Simulation summary

Formula	Symmetry	System	Functional	Energy relative to the unstrained cell [meV/atom]	Uniaxial stress, positive in tension [GPa]
trigonal ordered ZnS$_{0.75}$Se$_{0.25}$	P3m1	[11$\bar{2}$0] axis strained by +2%, remaining dimensions unchanged	PET-OMat-S (machine-learned potential)	2.786	2.078